First-principles data

tetragonal Bi1 Sb5 Y8 (I$\bar{4}$, no. 82) was studied in r2SCAN+rVV10, where its plasma frequency equals 1.35 eV, its rms Fermi velocity equals 1.86 ×10⁵ m/s, its resistivity times mean free path equals 56.7 ×10⁻¹⁶ Ω m², its lowest plasma frequency equals 1.33 eV, its highest plasma frequency equals 1.40 eV and its resistivity times mean free path along best axis equals 54.4 ×10⁻¹⁶ Ω m². orthorhombic Co1 Cu1 Mg14 O16 (Pmmm, no. 47) was studied in r2SCAN+U, where its electron mass (along c) equals 1.3 m_e and its electron mass (along a) equals 1.8 m_e. tetragonal Mg3 Pt12 Ru1 (P4/mmm, no. 123) was studied in r2SCAN, where its sizes of spin moments (with spin-orbit coupling, Ru) equals 1.87 μB. Within r2SCAN, monoclinic Ge1 Ni4 Si3 (Pm, no. 6) is found to have an elastic constant (C44) of 107 GPa, an elastic constant (C55) of 136 GPa, an elastic constant (C66) of 134 GPa, an elastic constant (C15) of 5.5 GPa, an elastic constant (C25) of -0.4 GPa and an elastic constant (C35) of -7.4 GPa.